r²SCAN on HSE06 geometries run on 4H-silicon carbide, defect pair of antisite carbon on the silicon sublattice and the silicon vacancy, 4H polytype, charge -1, spin 3/2, on the hexagonal site of Si and the quasi-cubic site of Si, about Cs symmetry, nucleus: C with 1 C at 1.57 Å and 2 Si at 1.88 to 1.89 Å, with the most spin (remark: in a test radical the isotropic part was over 25% off the all-electron value) finished: carbon-13 contact hyperfine coupling = 58.5 MHz, b(¹³C) (where A∥ = a + 2b) = 22.2 MHz